YIn$_3$S$_6$ (yttrium indium sulfide) (space group P2$_1$/m) | r²SCAN+rVV10 | formation enthalpy: -1.17 eV atom⁻¹
ScNi4In (space group F-43m) | r2SCAN | formation enthalpy: -0.40 eV atom⁻¹
Ca$_4$Ti$_3$O$_{10}$ (calcium titanium oxide) (space group Pbca) | HSE06 | formation enthalpy: -3.24 eV atom⁻¹; vs experiment: formation enthalpy = -5671.7 kJ/mol (298 K)
SrAlSi (strontium aluminum silicide) (space group P-6m2) | PBEsol | formation enthalpy: -0.42 eV atom⁻¹
MgP2 (space group Pna21) | r2SCAN | formation enthalpy: -0.48 eV atom⁻¹
La4Mg3Co2 (space group P2/m) | r2SCAN | formation enthalpy: -0.05 eV atom⁻¹
ScMoO$_4$ (scandium molybdenum oxide) (space group P-1), spin polarisation off | r²SCAN+rVV10 | formation enthalpy: -2.87 eV atom⁻¹
TlTeF5 (space group Pnma) | r²SCAN+rVV10 | formation enthalpy: -2.25 eV atom⁻¹
intermetallic Er$_2$Ni$_2$Sn (space group P4/mbm) | r2SCAN | formation enthalpy: -0.62 eV atom⁻¹
Cd6In (space group P4/mmm) | r2SCAN | formation enthalpy: 0.05 eV atom⁻¹
ScPdGe (scandium palladium germanide) (space group P-62m) | r2SCAN | formation enthalpy: -0.97 eV atom⁻¹
AgCrO$_4$ (silver chromium oxide) (space group P-1) | r²SCAN+U | formation enthalpy: -1.14 eV atom⁻¹
Zr$_4$GeSi$_3$ (space group P2$_1$/m) | r2SCAN | formation enthalpy: -0.95 eV atom⁻¹
Sr$_2$NdBiO$_6$ (strontium neodymium bismuth oxide) (space group P2$_1$/c) | r2SCAN | formation enthalpy: -2.59 eV atom⁻¹
hafnium dibromide (space group R3m) | HSE06+D3 | formation enthalpy: -1.33 eV atom⁻¹
Hf2SnN MAX phase (space group P63/mmc) | r2SCAN | formation enthalpy: -1.09 eV atom⁻¹